First-principles data

| crystal | system | functional | remark | quadrupole coupling eQVzz/h of ²⁷Al [MHz] |
|---|---|---|---|---|
| corundum (aluminium oxide) | substitutional carbon impurity at the aluminum site (CAl), charge 0, spin 1/2, about C3 symmetry, nucleus: Al with 6 O at 1.76 to 2.19 Å, 2.95 Å from the atom with the most spin, mean of 3 alike | DD-PBE0 on HSE06 geometries | the sign means little, as η is near 1 | -8.25 |